Computed values

With RPBE-D3//r2SCAN+rVV10, we obtain for SiH(NMe2)3 adsorbed on amorphous Al2O3 with 7.2 F per nm² (coverage 0.90 per nm², intact) (remark: not checked against measurements; one small patch, and a learned potential made the glass; the surface is metastable, as it has a lower form) an Ead (negative values indicate attraction to the surface) of -1.79 eV.

Calculations on the complex formed by the oxygen interstitial and sulfur at a substitutional site in diamond cubic Si (Fd3̄m) (charge +2, Cs symmetry, local vibrational mode: the 2nd highest of 2, mainly a stretch of Si-O) with PBEsol at r2SCAN's lattice yield a vibrational wavenumber in the harmonic approximation using a cell with 64 sites and a single k point of 625 cm-1.

Calculations on RuO₄ on amorphous SiO₂ with fluorine at 4.1 per nm² (coverage 0.69 per nm², intact) with r2SCAN+rVV10 (remark: one small patch, and a learned potential made the glass; the surface is metastable, as it has a lower form) yield a shortest non-bonded adsorbate Ru to surface O distance of 3.29 Å and a largest-magnitude change in Ru-O bond length on adsorption (signed) of 0.004 Å.

Calculations on the gas-phase dissociation GeH2(iBu)⁻ → GeH2⁻ + iBu with ωB97M-V//ωB97X-D3(BJ) (remark: not checked against measurements) yield a ΔE of dissociation at 0 K of 2.50 eV.

Calculations on chlorotrimethylsilane adsorbed on amorphous HfO2 with 6.7 OH per nm² (1.19 nm² cell) with transition-state theory on optB88-vdW//r2SCAN+rVV10 (remark: not checked against measurements; one patch of a glass that a learned potential made) yield an Arrhenius parameter Ea of molecular desorption at 250 °C of 0.83 eV, a lg(k_des/s⁻¹), molecular desorption, T = 150 °C of 6.4, a lg(k_des/s⁻¹), molecular desorption, T = 250 °C of 8.4, a lg(k_des/s⁻¹), molecular desorption, T = 350 °C of 9.6 and a lg(k_des/s⁻¹), molecular desorption, T = 450 °C of 10.5.

With ωB97M-V//ωB97X-D3(BJ), we obtain for dissociative electron attachment to gas-phase HfCl₂I yielding I⁻ and HfCl₂ (remark: not checked against measurements) a thermochemical threshold at 0 K of 0.50 eV.

Calculations on gaseous Sb(SiH3)⁺ (doublet, cation of: (silyl)antimony) with ωB97X-D3(BJ) yield a q_Hirshfeld(Sb) of 0.74 e, a q_Hirshfeld(SiH3) of 0.26 e, a Hirshfeld spin density on Sb of 0.93 and a Hirshfeld ρ_spin(SiH₃) of 0.07.

Calculations on an N atom (bonded to 2 H, and to 2 Ru of the surface) of intact adsorbed NH2 on H/Ru(0001) (1 ML, fcc hollow) (coverage 0.99 per nm²) with r2SCAN+rVV10 (remark: at best metastable, as a reacted form is lower; a bond of the surface opens) yield a minimum bond distance r_min(N–H) of 1.01 Å, a largest bonded N–H distance of 1.02 Å, an interatomic distance of the N-Ru bond (adsorbate to substrate) of 2.09 Å and a vertical position with respect to the top non-H surface atom prior to adsorption of 1.7 Å.

Calculations on a substitutional Al impurity at a lattice site 4.0 Å beneath the (110) surface of Rh with RPBE on rescaled rev-vdW-DF2 geometries (remark: the same calculation in rev-vdW-DF2 missed its lab check on pure metals; reference state: run without spin, though it may be magnetic) yield a segregation energy E_seg with respect to the same type of site at a depth of 5.2 Å (negative if this site is favoured) of -0.04 eV.

Calculations on the tetragonal polymorph of ZrO₂ (P42/nmc) with 6.25% of its cation sites taken by Ga and 6.25% by V (stress-free, one quasi-random Zr28Ga2V2O64 cell) with PBEsol (remark: not checked against measurements; the tetragonal cell is distorted, and is tetragonal only on average) yield a shortest axis of the pseudocubic unit cell of 5.062 Å, a middle pseudocubic lattice parameter of 5.079 Å and a largest pseudocubic lattice parameter of 5.201 Å.

With r²SCAN, we obtain for an O atom (bonded to 2 In and 1 Ga at 1.82 to 2.32 Å) in a-InGaZnO₄ obtained at a quenching rate of 270 K ps⁻¹ (defect-free, quenched sample 6) (remark: such values missed their lab check; a learned potential made the glass; the sign means little, as η is near 1) a ¹⁷O quadrupolar coupling constant C_Q of -4.88 MHz and an asymmetry parameter η of the electric field gradient tensor of 0.91.

With r2SCAN+rVV10, we obtain for the etch step (*Ge)SiH3 → *GeH + SiH2(g) (SiH2 leaving; once the site has reacted with 2 H2) on (100)-oriented Si₀.₅Ge₀.₅ with a 2×1 surface whose dimer atoms each carry one H (at the Si that starts bonded to H at 1.48, H at 1.48, H at 1.49 and Ge at 2.39 Å, whose 1.48 Å bond breaks, whose 2.39 Å bond breaks, 1.22 nm² cell) (remark: this method missed its lab check on barriers; a lower path may exist; may include the relief of strain in an etched pit; no saddle was found; one random arrangement of the alloy) a ΔE‡ of 2.97 eV.

With RPBE//rev-vdW-DF2, we obtain for Ti(N(CH3)2)3Cp adsorbed on Al-terminated Al3Ti(110) (remark: the same calculation in rev-vdW-DF2 missed its lab check) an E_form vs. Ti(N(CH₃)₂)3Cp(g) of 0.56 eV and a formation energy taking Ti(s), CH₄(g), NH₃(g) and H₂(g) as the reference states of 12.38 eV.

With HSE06, we obtain for the complex formed by a carbon-site vacancy and oxygen substituting for carbon in 3C-SiC (in its lowest form at each charge) (remark: not checked against measurements) a P_min (q = +2, EF at VBM), lowest principal value of the elastic dipole tensor Pij (P > 0 for expansion) of -21.1 eV, a middle eigenvalue of the elastic dipole tensor, charge state +2, EF at the valence band maximum (positive for lattice expansion) of -8.0 eV and a P1 in the +2 charge state for EF = Ev (elastic dipole principal values ordered P1 ≥ P2 ≥ P3, positive for dilatation of the crystal) of 20.4 eV.

Calculations on the gas-phase reaction HfCpCl3 + HOSiH2OSiH2OH → Hf(OSiH2OSiH2OH)CpCl2 + HCl (second reactant: a molecular model of a pair of neighbouring silanols; surface modeled: silica) with ωB97X-D3(BJ) yield a length of the reacting Hf–Cl bond in the first reactant of 2.35 Å, a Mayer bond index for the Hf-Cl bond that reacts in the first reactant of 1.10, a Hirshfeld stockholder charge of the first reactant's hafnium atom of 0.56 e, a H-O distance (shorter reacting bond in the second reactant) of 0.96 Å, a H-O Mayer bond order (shorter reacting bond in the second reactant) of 0.94 and a H-O distance (longer reacting bond in the second reactant) of 0.97 Å.

Calculations on a Ga atom (bonded to 4 O; 3.14 Å from the defect) at an O vacancy holding two H (charge 0; as two H on metals; the missing O was bonded to 1 In, 1 Ga and 2 Zn; nearest metals Zn at 1.7 Å, Ga at 1.9 Å, Zn at 2.3 Å, In at 2.4 Å and Zn at 3.5 Å) in amorphous 1:3:2 indium-gallium-zinc oxide with LAK on r2SCAN geometries (remark: such values missed their lab check; a learned potential made the glass) yield a ⁷¹Ga QCC (C_Q) of 17.1 MHz.

Calculations on Fe_Al at the (0001) I2 stacking fault in AlN (P6₃mc) (charge 0) with r²SCAN yield a net atomic charge of Fe from Bader analysis, site nearest the fault plane of 1.50 e, a d_min(Fe–X) at the site nearest the fault plane, X = any neighboring atom of 1.957 Å, a QTAIM charge of Fe at a site remote from the fault of 1.53 e, a Fe nearest-neighbour distance far from the fault plane of 1.957 Å and a defect relaxation volume away from the fault, in the bulk-like region of 2.6 Å^3.

With PBE0-D3(BJ)//ωB97X-D3(BJ), we obtain for the gas-phase dissociative electron attachment e⁻ + ZrMe(OMe) → Zr(OMe)⁻ + CH3 (remark: not checked against measurements; a ground state's spin is unsure) a thermochemical threshold at 0 K of 2.44 eV.

Calculations on the reaction Ti(N(CH3)2)2(NH2)* → Ti(N(CH3)2)2* + NH2* on N/Ti-terminated TiN(100) with harmonic transition-state theory on optB88-vdW//rev-vdW-DF2 (remark: the same calculation in rev-vdW-DF2 missed its lab check on barriers) yield a decadic logarithm of the forward rate coefficient in s⁻¹ at 200 °C of -2.5, a decadic logarithm of the forward rate coefficient in s⁻¹ at 300 °C of 0.0, a decadic logarithm of the forward rate coefficient in s⁻¹ at 400 °C of 1.8 and a log10 of the backward rate constant in site⁻¹ s⁻¹ at 300 °C and unit coverages of 8.4.

With HSE06 on r2SCAN geometries, we obtain for an added In atom in a-SiOCN (11% H) (Fermi level at mid-gap) (remark: not checked against measurements; the glass is a bond-switching model) a most stable charge state of 1 e.

Calculations on gaseous GaHI (name: hydridoiodogallium) with PBE0-D3(BJ)//ωB97X-D3(BJ) (remark: not checked against measurements) yield an ionization energy without geometry relaxation of 8.13 eV, a first adiabatic ionization energy of 7.22 eV and an EA_ad of 2.10 eV.

With ωB97X-D3(BJ), we obtain for gaseous Ru(CO)3(PF3)⁻ (doublet, anion of: tricarbonyl(trifluorophosphine)ruthenium) a max. bond angle C-Ru-P of 116 degrees.

Calculations on the reactant complex of the gas-phase reaction Hf(CH3CH2NCH3)4 + SiH3OH → Hf(CH3CH2NCH3)3(OSiH3) + CH3CH2NHCH3 (singlet; second reactant: a molecular model of a lone silanol, in its smallest model; surface modeled: silica) with PW6B95-D3(BJ)//ωB97X-D3(BJ) (remark: not checked against measurements) yield a H − H(separated reactants) at 298 K of -64.7 kJ mol⁻¹.

With r2SCAN+rVV10, we obtain for a metal-ferroelectric-metal stack of (001)-oriented P4mm PbTiO₃ and Pt(001) electrodes at zero bias (21 cation planes thick, ending in PbO, fcc Pt strained to fit the film, abrupt single-domain model) (remark: not checked against measurements) a principal strain ε_min of the electrode constrained to the film lattice (negative if compressive) of -1.4 % and a higher principal epitaxial strain of the electrode on the film (tensile positive) of -1.4 %.

Calculations on w-AlN:Er with Er at 50% of cation sites (stress-free, one quasi-random Al24Er24N48 cell) with r2SCAN+rVV10 yield a longitudinal wave velocity along the c axis at constant electric displacement of 5.78 km s⁻¹.

With r2SCAN ΔSCF on r2SCAN+rVV10 geometries, we obtain for a Hf atom (bonded to 4 Cl, and to 2 N of the surface) of intact adsorbed HfCl4 on β-Si3N4(10-10) with 4.5 NH2 and 4.5 NH per nm² (coverage 0.76 per nm²) (remark: not checked against measurements; less sure for a transition metal in a compound) an EB(Hf 4f7/2) − EB(Hf 4f7/2 of Hf bonded to 4 Cl in gas-phase HfCl₄) of -3.14 eV, a Hf 4f7/2 CLS in the initial-state approximation, relative to Hf bonded to 4 Cl in an isolated HfCl₄ molecule of -2.09 eV and a Hf 4f7/2 BE shift due to final-state effects, referenced to Hf with 4 bonded Cl neighbors in HfCl₄ vapor of -1.05 eV.

Calculations on an N atom (in C4H10NSi; bonded to 2 C and Si) of reacted SiH3(NEt2) (split into C4H10NSi (on Ir) and 3 × H (on Ir)) on adsorbate-free Ir(111) (coverage 0.98 per nm²) with r2SCAN ΔSCF on r2SCAN+rVV10 geometries (remark: its lab check passed, but had no case like this; other products may be lower) yield a N 1s BE (vs. EF, one-point calibration to experiment) of 398.16 eV.

With r²SCAN, we obtain for a Ga atom (bonded to 4 O at 1.80 to 1.90 Å) (the higher in coupling of 2 such) in amorphous 2:3:1 indium-gallium-zinc oxide (defect-free, quenched sample 1) (remark: such values missed their lab check; a learned potential made the glass) a ⁷¹Ga QCC (C_Q) of -17.7 MHz and an asymmetry parameter η of the electric field gradient tensor of 0.39.

Calculations on an additional molybdenum atom in the amorphous Ta₇₅Si₂₅ matrix (relaxed from the largest voids, mean over sites) with RPBE on r2SCAN geometries (remark: the same calculation in r2SCAN missed its lab check; a learned potential made the glass; single hops understate the barrier to diffusion) yield a min Em (single hop) of 1.26 eV and a formation energy of the saddle-point configuration of the lowest-barrier hop, with μ_Mo = E(bulk Mo) of 2.33 eV.

With r2SCAN+rVV10//rev-vdW-DF2, we obtain for the reaction MoO2Cl2* → MoO2Cl* + Cl* on Si-terminated tetragonal MoSi2(112) precovered with 12.1 O per nm² (1.24 nm² cell) (remark: the same calculation in rev-vdW-DF2 missed its lab check on clean surfaces' barriers; the layer has a lower arrangement that the search missed; the saddle has no imaginary mode on a rigid slab; the surface itself rearranges; the layer rearranges into a higher form than its reference, and a lower one may exist; may include a further rebuilding of the surface; DFT didn't follow the whole path; it binds differently on the clean surface) a ΔETS relative to the clean surface (gas-phase reference for both) of 3.58 eV.

With rev-vdW-DF2, we obtain for a monolayer of MoSe₂ atop a polar Ga₂Se₃ monolayer isostructural with α-In₂Se₃ (2×2 on √3×√3 cells, rotated by 30°, the polar layer strained to fit, the polar layer's dipole towards MoSe2, which lies on its fourfold side) (remark: not checked against measurements) an interlayer binding energy Eb of 15.49 meV/Å², a perpendicular distance between facing atomic planes of neighbouring layers of 3.470 Å and an electrostatic potential difference (top vacuum minus bottom vacuum) of 1.030 V.

Calculations on the gas-phase reaction ZnCl(NHEt) → ZnCl(NH2) + C2H4 with transition-state theory on ωB97M(2)//PBE0-D3(BJ) (remark: not checked against measurements) yield a log10 of the high-pressure-limit unimolecular rate constant k∞ in s⁻¹ at 200 °C of -17.7, a log10 of the high-pressure-limit unimolecular rate constant k∞ in s⁻¹ at 300 °C of -12.3 and a log10 of the high-pressure-limit unimolecular rate constant k∞ in s⁻¹ at 400 °C of -8.5.